- an extra Co atom in amorphous HfO2, charge +3, Fermi level at mid-gap, mean over cells' lowest sites: DD-PBE0 on r2SCAN geometries (remark: not checked against measurements; a learned potential made the glass) formation energy with μ_Co set to the energy of an isolated Co atom -2.16 eV
- C in Fd-3m, Se on C's site at the coherent twin boundary on (111), charge 0: PBEsol on r2SCAN geometries (remark: not checked against measurements; a lower structure may be missing) segregation energy at the site closest to the fault plane (negative = bound) -0.346 eV